## TlInPb2I6 (Amm2)
PET-OMAD-S (machine-learned potential) results
highest zone-centre vibration of the computed cell: 101.7 cm⁻¹
energy of mixing from TlPbI3 and InPbI3 in the Cmcm structure: -0.413 meV/atom

## Hf2ZrW3N6 (P3)
MACE-MPA-0 (machine-learned potential) results
bulk modulus: 243 GPa